Computed values

At the HISS level, a film, in (100) orientation, of CaAl₂Se₄ (thickness: approx. 7 Å, indexing: ordered cell) shows a calculated minimum direct energy gap of 4.364 eV.

At the PBEsol level, the (101̄0) MgTiN₂ surface [R3̄m] (t_film = 6.1 Å) shows a γ_surf of 3.71 J m-2.

According to r2SCAN+D3(BJ), a neutral vacancy on the S sublattice (VS) (site 3 of 4) in MgCd₂S₂Se [Cm] (36-atom simulation cell) has a calculated maximum bandgap in the neighbourhood of the Fermi energy of 2.073 eV and a calculated electronic gap between occupied and empty levels of 2.073 eV.

At the r²SCAN level, Ta₄InC₂P [P6̄m2] shows an a-axis length of 3.239 Å and a unit-cell edge length c of 12.86 Å.

According to BEEF-vdW, Zr substituting for Y (ZrY) (6-fold site) in Y₅In₃ [C2/c] (site fraction 1/20) (remark: doubtful: the average over energy may be far from the value at the Fermi level itself, and can even change the other way) has a density of states within about 0.4 eV of the Fermi energy of 1.041 states/eV per atom.

According to HSE06, the (100) Cs₂PbCl₂At₂ surface [I4/mmm] (t_film = 11.3 Å) has a calculated E_gap of 3.26 eV.

According to r2SCAN+rVV10, the (100) SrAl₂Te₄ surface [P4/nbm] (t_film = 12.3 Å) has an electron affinity of 3.61 eV.

According to HISS, a two-dimensional (2D) nanosheet of WMoSSe₃ [P2₁/m] (number of layers: 1) (remark: doubtful) has an electron affinity of 3.87 eV.

According to r²SCAN, the (100) Ag₂Sn surface [I4/mmm] (t_film = 9.1 Å) has an avg. NN distance r_NN of 2.863 Å, a slab thickness between the outermost nuclei of 7.289 Å and a minimum distance between any two atoms of 2.837 Å.

At the PBEsol level, Ni substituting for Au (NiAu) (site 3 of 3) in Ca₂Au₄Zn₃Ga [C222] (site fraction 1/12) shows a ΔE_sub of 0.69 eV.

At the PBEsol level, BaCa₂Zn₁₁ [Immm] shows a density of states within about 0.4 eV of the Fermi energy of 0.357 states/eV per atom, an isotropic shear modulus μ (Hill approximation) of 28.56 GPa, a Young's modulus (Voigt–Reuss–Hill average) of 73.89 GPa, an ω_max(Γ) of the simulation cell of 227.3 1/cm, an alloy formation enthalpy from the Immm parent compounds Ca₃Zn₁₁ and Ba₃Zn₁₁ of -13.16 meV atom⁻¹ and a ν_VRH of 0.294.

At the LDA level, Bi substituting for Se (BiSe) in KLi₂SbSe₄ [I4̄2m] (site fraction 1/16) (remark: doubtful: it includes the strain energy of another functional's geometry) shows a ΔE_sub of 1.43 eV.

At the r2SCAN+SOC level, the (001) LaRhIn₂ surface [Cmcm] (t_film = 15.8 Å) (remark: doubtful: it includes the strain energy of another functional's geometry) shows a γ_surf of 1.16 J m-2.

At the MACE-MPA-0 (machine-learned potential) level, NiIrCu₁₂ [P1̄] shows a bulk modulus B of 146 GPa.

According to r²SCAN, NbAu2 [Cmmm] has a bulk modulus B of 197 GPa.

At the PBEsol level, a (0001) film of Au8AgZn6 (about 11 Å thick (on the ordered crystal's own axes), with Ni for the outermost Au) (remark: doubtful: the k-mesh, or the interpolation on it, may be too coarse) shows an E_vac − E_F of 4.70 eV.

According to PBEsol, Au substituting for Mg (AuMg) in Mg₂SnGeN₄ [Pmn2₁] (site fraction 1/8) has a calculated maximum bandgap in the neighbourhood of the Fermi energy of 0.539 eV and a calculated electronic gap between occupied and empty levels of 0.135 eV.

At the HSE06 level, Cd substituting for Ta (CdTa) in monoclinic LaTaO₄ [P2₁/c] (site fraction 1/4) (remark: doubtful: the cell isn't fully relaxed) shows a ΔE_sub of 12.83 eV.

According to r2SCAN+rVV10, the (100) surface of NaAlI4 [I-4] (10.7 Å film) has an electron affinity of 2.37 eV.

At the PBEsol+SOC level, Sc₃ZnN [R3̄c] shows a calculated E_gap of 0.00 eV.

According to HSE06, the (100) surface of NbPt6Ni2 [C2/m] (5.5 Å film) (remark: doubtful: it includes the strain energy of another functional's geometry) has a γ_surf of 1.82 J m-2.

According to HSE06, the (101) surface of Nb4MoGe3 [I4/mcm] (9.0 Å film) has a calculated E_gap of 0.00 eV.

According to HSE12, the (001) MgH₂OCl₂ surface [Pnma] (t_film = 16.9 Å) has an electron affinity of 3.10 eV.

According to HSE06, Ta₁₆Ru₂C₉ [R3m] (distant dopant pair) has a density of states within about 0.4 eV of the Fermi energy of 0.330 states/eV per atom.